low-density a-InGaZnO4 (ρ = 5.53 g/cm³), O atom (bonded to 1 In and 2 Ga; to 2 In and 2 Ga without the defect; 3.68 Å from the defect) at an O vacancy (charge 0; the missing O was bonded to 2 In and 1 Zn; nearest metals In at 1.6 Å, In at 1.9 Å, Zn at 3.4 Å, Zn at 3.4 Å and Zn at 3.5 Å) / HSE06 on r2SCAN geometries (remark: such values missed their lab check; a learned potential made the glass) / quadrupole coupling C_Q of ¹⁷O: 2.94 MHz